Computed values

r²SCAN+rVV10 run on bare Rh(111), surface Rh atom (bonded to 9 Rh, and to N and Al of the adsorbate; 0.2 Å above the adsorbate-free surface's top heavy atom; one of 3 alike) beside intact adsorbed Al(NMe2)3, coverage 1.01 per nm² finished: shortest Rh–Rh bond = 2.63 angstrom, Rh-Rh bond length (max) = 2.85 angstrom, substrate–adsorbate bond distance d(Rh–N) = 2.23 angstrom, substrate–adsorbate bond distance d(Rh–Al) = 2.50 angstrom